GGA-PBEsol run on orthorhombic CdZn2O3 in Imm2, orthorhombic, +0.75% biaxial strain in the (001) plane finished: longest distance from Zn to its first shell of neighbours = 1.982 Å, strain normal to the (001) plane = -1.220 %